We ran r²SCAN on CoCuAl (F4̄3m) and found that its density of states within about 0.4 eV of the Fermi energy is 1.067 states/eV per atom.

When Pt substituting for Ir in W2Ru5Ir (I4/mmm) (1 in 4) is calculated with SCAN+rVV10, the density of states within about 0.4 eV of the Fermi energy is 0.714 states/eV per atom.